First-principles data

Task: estimate the r2SCAN+rVV10 result for the reaction Si-H + HF → Si-F + H2 of one molecule with one Si-H bond in a-SiCN:H (39 at.% H, Si36N22C28H54) (at one 1.5 Å Si–H bond selected for a low transition-state energy, attacked Si coordinated by 1 H, 2 N and 1 C, leaving H by 1 Si) (remark: this method missed its lab check on reaction energies; the glass is a bond-switching model).
Answer: free energy of reaction (each gas at 1 bar, with the by-product removed to the gas, 25 °C) -1.68 eV, free energy of reaction (each gas at 1 bar, with the by-product removed to the gas, 400 °C) -1.60 eV and free energy of reaction (each gas at 1 bar, with the by-product removed to the gas, 900 °C) -1.52 eV

Task: estimate the r2SCAN+rVV10 result for the reaction Si-O + HF → Si-F + H-O of one molecule with one Si-O bond in porous OSG (SiCOH) with CH3/Si = 2/3 (Si27C18O45H54 cell) (attack at the Si of one SiO3C1 unit, 1.62 Å bond taken as typical, leaving O shared by 2 Si with a bridging angle of 139°) (remark: this method missed its lab check on reaction energies; the glass is a bond-switching model).
Answer: free energy of reaction (each gas at 1 bar, 25 °C) 0.14 eV, free energy of reaction (each gas at 1 bar, 400 °C) 0.67 eV and free energy of reaction (each gas at 1 bar, 900 °C) 1.35 eV